Task: estimate the r2SCAN result for an In atom (bonded to 6 O; 3.80 Å from the defect) at an O vacancy (charge +2; the missing O was bonded to 3 In and 1 Zn; nearest metals Zn at 2.1 Å, In at 2.2 Å, In at 2.3 Å, In at 2.3 Å and Ga at 3.4 Å) in amorphous In-Ga-Zn-O (In:Ga:Zn = 10:1:1) (remark: such values missed their lab check, which had only other elements; a learned potential made the glass).
Answer: indium-115 quadrupolar coupling C_Q 214 MHz and electric-field-gradient (EFG) asymmetry η 0.61

Task: estimate the HSE06 result for Si on Te's site in free-standing monolayer 2H-MoTe2 (remark: a lower bound, as the guest's own compounds aren't counted; not checked against measurements).
Answer: formation energy at q = 0 under molybdenum-rich conditions with diamond-cubic silicon as the Si source 1.07 eV and formation energy at q = 0 under tellurium-rich conditions with diamond-cubic silicon as the Si source 1.57 eV

Q: What does r²SCAN-D4//ωB97X-D3(BJ) give for gaseous ZrCp(NH2) (name: amido(cyclopentadienyl)zirconium) (remark: not checked against measurements)?
A: The VIE is 5.87 eV, the adiabatic ionisation energy is 5.82 eV and the EA_v is 0.33 eV.

Q: What does transition-state theory on optB88-vdW//r²SCAN+rVV10 give for SiH3(NSi2H6) adsorbed on methylated a-SiO<sub>2</sub> slab modeling SiOCH, bearing 2.8 Si-CH<sub>3</sub> groups and 1.4 OH groups per nm² (A = 1.45 nm² per cell) (remark: not checked against measurements; one patch of a glass that a learned potential made; the slab may have a lower form)?
A: The Arrhenius activation energy E<sub>a</sub>,des for desorption of the intact molecule, T = 250 °C is 0.66 eV, the log10 of the molecular desorption rate constant in s⁻¹ at 150 °C is 8.8, the log10 of the molecular desorption rate constant in s⁻¹ at 250 °C is 10.3, the log10 of the molecular desorption rate constant in s⁻¹ at 350 °C is 11.3 and the log10 of the molecular desorption rate constant in s⁻¹ at 450 °C is 12.0.

Task: estimate the r²SCAN+rVV10 result for wurtzite AlN with Be on 8.33% of the cation sites and Ge on 8.33% of the cation sites (stress-free, one quasi-random Al40Be4Ge4N48 cell) (remark: not checked against measurements).
Answer: lattice parameter a 3.087 Å and lattice constant c 4.951 Å

Task: estimate the LAK + Boltzmann transport with a constant mean free path result for A15 Mo3Sn (Pm-3n) (r2SCAN structure) (remark: the same calculation in r2SCAN missed its lab check; the mean Hall coefficient's sign depends on the scattering that is assumed).
Answer: ordinary R<sub>H</sub> at 295 K (low-field limit, negative if electron-like) -0.104 ×10⁻¹⁰ m³/C

Q: What does transition-state theory on HSE06-D3(BJ)//r²SCAN+rVV10 with a CCSD(T) cluster correction give for the etch step (*Si)(*SiH)2SiH + NH3(g) → (*SiH)2SiH(NH2) + *SiH (NH3 breaking the Si-Si back bond) on H-terminated Si(110) (one H per surface Si atom) (simulation cell of 1.25 nm²) (remark: r2SCAN+rVV10 missed its lab check on barriers)?
A: The decadic logarithm of the barrier-crossing frequency per vacant site in s⁻¹ from the gas at 1 Torr and 25 °C is -17.3, the decadic logarithm of the barrier-crossing frequency per vacant site in s⁻¹ from the gas at 1 Torr and 250 °C is -8.9, the decadic logarithm of the barrier-crossing frequency per vacant site in s⁻¹ from the gas at 1 Torr and 600 °C is -4.3 and the log10(k/s⁻¹) for barrier crossing from the adsorbed state at 25 °C is -11.6.

Task: estimate the r²SCAN-D4/SMD//B3LYP-D4 result for the aqueous cleavage of the Si-O bond of SiH3-OSiH3 (a cluster model of hydrogen silsesquioxane) by acid hydrolysis with H3O⁺ (1 M etchant, 3 more waters treated explicitly, associative channel) (remark: this method missed its lab check; probably too high, as the hydronium must stay beside the bond).
Answer: effective activation Gibbs energy at 25 °C (maximum rise above the lowest preceding minimum, reactants included) 71.6 kJ/mol and base-10 logarithm of the per-bond Eyring rate in s⁻¹ at 25 °C and an etchant concentration of 1 mol L⁻¹ 0.3

Task: estimate the HSE06 on r²SCAN geometries result for an O atom (neighbours Zn at 1.94 Å (which has 4 O), Zn at 1.95 Å (4 O), Zn at 2.02 Å (4 O), In at 2.30 Å (4 O); 3.5 Å from the defect) at an O vacancy (charge +1; the missing O was bonded to 1 In and 3 Zn; nearest metals In at 2.2 Å, Zn at 2.4 Å, Zn at 2.5 Å, Zn at 2.6 Å and Zn at 3.3 Å) in amorphous oxide of In and Zn in the atomic ratio 1:2 (remark: not checked against measurements; a learned potential made the glass; the structure isn't a minimum in HSE06; it may ionize in a larger cell; this form is never the stable one in HSE06).
Answer: oxygen-17 isotropic hyperfine coupling (HFC) -65.9 MHz, principal ¹⁷O HFCC (smallest in magnitude) -53.6 MHz, ¹⁷O HFC tensor principal value of intermediate magnitude -53.8 MHz and principal ¹⁷O hyperfine coupling constant of largest magnitude -90.4 MHz

Q: What does optB88-vdW//rev-vdW-DF2 give for Cp adsorbed on Al/Ni-terminated NiAl(110) precovered with 0.6 Ni(Cp) per nm² (in-plane cell area 1.64 nm²) (remark: the same calculation in rev-vdW-DF2 missed its lab check on clean surfaces)?
A: The formation energy referenced to gas-phase CH<sub>4</sub> and H<sub>2</sub> is 5.49 eV.

Q: What does PBEsol ΔSCF on r²SCAN geometries give for a F<sub>O</sub>-Si<sub>Hf</sub> pair in ordered Hf<sub>0.5</sub>Zr<sub>0.5</sub>O<sub>2</sub> (Pc, No. 7) (polar orthorhombic phase, Hf and Zr in alternate (001) planes, charge +1, on the O site with 2 Hf at 2.04 to 2.13 Å and 1 Zr at 2.17 Å, atom: Hf with 1 F at 2.07 Å and 6 O at 2.10 to 2.22 Å, 2.1 Å from the defect) (remark: such values missed their lab check, which had only other elements; the frozen core may make Hf's shifts 10 to 20% too large)?
A: The Hf 4f binding energy shift with respect to the pristine bulk is 0.36 eV.

Q: What does r2SCAN give for an O atom (bonded to 1 In and 2 Ga; to 2 In and 2 Ga without the defect; 1.95 Å from the defect) at an O vacancy (charge +2; the missing O was bonded to 1 In, 1 Ga and 1 Zn; nearest metals In at 2.1 Å, Ga at 2.3 Å, Zn at 2.4 Å, In at 3.0 Å and In at 3.4 Å) in amorphous-phase InGaZnO<sub>4</sub> (remark: such values missed their lab check; a learned potential made the glass)?
A: The ¹⁷O quadrupolar coupling constant C_Q is 5.09 MHz and the electric-field-gradient (EFG) asymmetry η is 0.23.

Task: estimate the scalar-relativistic r²SCAN result for the Be + Ar system (two neutral atoms in free space) (state: lowest found, energy reference: free atoms) (remark: not checked against measurements).
Answer: E<sub>int</sub> at R = 1.3 Å 8.654 eV, E<sub>int</sub> at R = 1.4 Å 5.991 eV, E<sub>int</sub> at R = 1.5 Å 4.283 eV, E<sub>int</sub> at R = 1.6 Å 3.170 eV, E<sub>int</sub> at R = 1.8 Å 1.908 eV and E<sub>int</sub> at R = 2 Å 1.243 eV

Task: estimate the optB88-vdW//rev-vdW-DF2 result for Al–amidinate cleavage on Al/Co-terminated CoAl(110) (Al(CH<sub>3</sub>CH(CH<sub>2</sub>)CH<sub>3</sub>)2(Me-amd)* → Al(CH<sub>3</sub>CH(CH<sub>2</sub>)CH<sub>3</sub>)2* + Me-amd*) (Me-amd: N,N'-dimethylacetamidinate) (remark: this method puts whole depositions too far uphill; the program warned about an electronic state).
Answer: reaction energy with each species adsorbed separately -0.27 eV

Q: What does r²SCAN+rVV10 give for the reaction Al-O + HF → Al-F + H-O of one molecule with one Al-O bond in amorphous HfAl2O5 (at one 1.84 Å bond picked as typical, with the attacked Al bonded to 6 O, and the leaving O to 3 Al at angles of 98° and 105° to the bond, in the product) (remark: a learned potential made the glass; other bonds change too; the molecule splits at another bond first; the attacked bond doesn't fully break)?
A: The d(Al–O) between the attacked and leaving atoms is 2.13 Å, the distance between the attacked Al and the F of the molecule is 1.82 Å, the r(F_mol···H_transferred) is 3.58 Å and the leaving O–transferred H separation is 0.98 Å.

Q: What does r²SCAN+rVV10 give for O<sub>2</sub>/Ta(110), clean surface (coverage 0.81 per nm², reacted: split into 2 × O (on Ta), 1 O-O bond opened)?
A: The non-local van der Waals contribution to the adsorption energy is -0.17 eV.

Q: What does r²SCAN+rVV10 give for BuOH adsorbed on amorphous HfO2 with 6.7 OH per nm² (coverage 0.84 per nm², intact) (remark: one small patch, and a learned potential made the glass)?
A: The q<sub>ads</sub> (Bader, net) is 0.00 e and the shift in the local vacuum level above the surface upon adsorption is -0.42 eV.

Q: What does transition-state theory on ωB97M(2)//PBE0-D3(BJ) give for the gas-phase reaction Si(OiPr)4 + H2O → Si(OH)(OiPr)3 + iPrOH (remark: not checked against measurements; the barrier from the reactants' complex may be much higher)?
A: The log10(k′/s⁻¹), with k′ the pseudo-first-order rate constant at 100 Pa co-reactant and 200 °C is -9.2, the log10(k′/s⁻¹), with k′ the pseudo-first-order rate constant at 100 Pa co-reactant and 300 °C is -7.3 and the log10(k′/s⁻¹), with k′ the pseudo-first-order rate constant at 100 Pa co-reactant and 400 °C is -5.9.

Task: estimate the r²SCAN+rVV10 result for Mg substituting for Al at the 180° domain wall on (21-30) in wurtzite AlN (stepped IDB* (a kink each 2½ cells), propagating through movement of those kinks, net defect charge -1, one defect in each 82 Å² of wall).
Answer: minimum Mg bond length at the lowest-energy domain-wall site 1.99 Å, QTAIM (Bader) net charge of Mg at its lowest-energy position at the domain wall 1.69 e, shortest bond distance around Mg in the more stable domain 2.02 Å and net atomic charge of Mg from Bader analysis, preferred domain 1.69 e

Q: What does r²SCAN-D4//ωB97X-D3(BJ) give for the loss of F⁻ from CH<sub>3</sub>CHF<sub>2</sub> on gas-phase electron attachment to leave neutral CH<sub>3</sub>CHF (parent molecule: 1,1-difluoroethane) (remark: not checked against measurements)?
A: The thermodynamic threshold (T = 0 K) is 1.72 eV.

Task: estimate the r²SCAN ΔSCF on r²SCAN+rVV10 geometries result for a C atom (in C5H5Ru; bonded to H, 2 C and Ru; one of 5 alike) of the adsorbed product of the step RuCp2 → Ru(C5H5)* + C5H5* on bare Ru(0001) (coverage 0.99 per nm²) (remark: its lab check passed, but had no case like this; the product may have lower forms).
Answer: C 1s core-level binding energy relative to E<sub>F</sub> (calibrated against one experimental peak) 284.53 eV

Q: What does B2GP-PLYP-D3(BJ)//ωB97X-D3(BJ) give for the process OsOF<sub>4</sub>(g) + e⁻ → OsOF<sub>3</sub>(g) + F⁺(g) + 2e⁻ (remark: not checked against measurements)?
A: The thermodynamic threshold (T = 0 K) is 21.11 eV.

Task: estimate the PBE0-D3(BJ)//ωB97X-D3(BJ) result for gaseous HfO2 (name: hafnium dioxide) (remark: not checked against measurements).
Answer: VIE 9.01 eV, EA_v 2.09 eV, adiabatic electron affinity (EA_a) 2.10 eV and anion vertical detachment energy 2.24 eV

Task: estimate the r²SCAN+rVV10 result for pristine rutile TiO<sub>2</sub>(110) after adsorption of 3.5 HBr/nm² (surface area of 1.15 nm² per cell) (remark: sensitive to the slab's thickness).
Answer: back bonds broken per computational cell 0.0

Q: What does scalar-relativistic r²SCAN give for an isolated pair of neutral Sc and Cs atoms (lowest electronic state found)?
A: The energy difference ΔE between the second-lowest and lowest electronic configurations found at a separation of 0.35 Å is 0.97 eV, the energy difference ΔE between the second-lowest and lowest electronic configurations found at a separation of 0.6 Å is 0.66 eV, the energy difference ΔE between the second-lowest and lowest electronic configurations found at a separation of 1 Å is 0.11 eV, the energy difference ΔE between the second-lowest and lowest electronic configurations found at a separation of 1.1 Å is 0.24 eV, the energy difference ΔE between the second-lowest and lowest electronic configurations found at a separation of 1.3 Å is 0.23 eV and the energy difference ΔE between the second-lowest and lowest electronic configurations found at a separation of 1.4 Å is 0.02 eV.

Task: estimate the ωB97M-V//ωB97X-D3(BJ) result for the gas-phase dissociative ionization e⁻ + WO2(OEt)2 → WO2(OEt)⁺ + OEt + 2 e⁻ (remark: not checked against measurements; a structure keeps a stray imaginary mode).
Answer: thermodynamic threshold (T = 0 K) 13.26 eV

Task: estimate the scalar-relativistic PBE0 result for the Se + La system (two neutral atoms in free space) (state: lowest found, energy reference: free atoms) (remark: not checked against measurements).
Answer: E<sub>int</sub> at R = 2.2 Å -4.336 eV

Task: estimate the LC-ωPBE-D3(BJ)/SMD//B3LYP-D4 with no outer waters result for the aqueous conversion of [Co(C2H4NO2)(OH)(H2O)3] (octahedral, quartet, ligand bound by 1 amine N and 1 carboxyl O) to [Co(C2H4NO2)(OH)(H2O)] (tetrahedral, quartet, ligand bound by 1 amine N and 1 carboxyl O) (balanced by liquid water; ligand, in any protonation state: glycinate) (remark: not checked against measurements).
Answer: standard ΔG at 25 °C -11.5 kJ/mol

Task: estimate the HSE06-D3(BJ)//r²SCAN+rVV10 result for the reaction Ru(PhEt)(Et-chd) → RuC8H12* + C8H10* (Ru(PhEt)(Et-chd) = (1-ethyl-1,4-cyclohexadiene)(ethylbenzene)ruthenium) on a-Ta<sub>2</sub>O<sub>5</sub> with an OH site density of 4.7 sites/nm² (A = 1.27 nm² per cell) (remark: r2SCAN+rVV10 missed its lab check on barriers; a lower path may exist; crowded by its periodic images; one patch of a glass that a learned potential made; the saddle may be that of another motion; the slab has a lower form).
Answer: activation energy from the adsorbed state 1.92 eV and apparent barrier (transition state vs. separated reactants) 0.22 eV

Task: estimate the harmonic transition-state theory on rev-vdW-DF2 result for *RuCl2(CO) → *RuCl2 + *CO on the Al-terminated (100) facet of RuAl (remark: this method missed its lab check on barriers; the saddle has no imaginary mode on a rigid slab).
Answer: lg(k<sub>fwd</sub>/s⁻¹) at 200 °C -8.4, lg(k<sub>fwd</sub>/s⁻¹) at 300 °C -4.5, lg(k<sub>fwd</sub>/s⁻¹) at 400 °C -1.8 and log10 of the reverse reaction rate per site in s⁻¹ at unit coverages and 300 °C 7.8

Q: What does LAK give for ThCr2Si2-type BaRu2As2 (I4/mmm) (r2SCAN structure)?
A: The Fermi velocity averaged over the Fermi surface is 4.90 ×10⁵ m/s.

Task: estimate the B2GP-PLYP-D3(BJ)//ωB97X-D3(BJ) result for the gas-phase dissociation Mo(NtBu)(NH2)2 → Mo(NtBu)(NH2) + NH2 (remark: not checked against measurements; a ground state's spin is unsure).
Answer: bond strength (BDE, 0 K) 3.64 eV